First-principles data

1. the gas-phase reaction Si(NMe2) → Si + NMe2: ωB97M(2)//PBE0-D3(BJ) (remark: not checked against measurements) bond dissociation enthalpy, ΔH_298 386.0 kJ mol⁻¹
2. In in bcc Mo at the Σ = 3 symmetric tilt boundary, GB plane (112), rotation axis [1-10], substituting on the most open Mo site, one solute atom per 0.73 nm²: DFT (r2SCAN) (remark: this method missed its lab check) E_seg vs. substitutional solute in bulk Mo (E_seg < 0: segregation favored) -0.23 eV